Calculated properties

Within rev-vdW-DF2//r2SCAN+rVV10, the reaction Al(PMe3)* + 3 F* → Al vacancy + AlF3(PMe3)(g) at a top Al atom (originally bonded to 3 F and 3 O) on α-Al2O3(0001) slab with a fluorinated surface holding 10.2 F per nm² (reconstructed surface, 1.37 nm² cell) (remark: not checked against measurements; a state may be metastable; the starting site has a lower form; the surface has many rebuilt forms, and lower ones may exist) is found to have an E_des of the etch product of 4.48 eV.